## VSnS3Se in Cm, sheet, 1 layer
LDA results
D(E) averaged from about 0.2 eV below to about 0.2 eV above EF: 0.473 states/eV per atom
degree of spin polarisation around EF: 44.40 %
largest single-site spin moment (m_max): 0.982 μB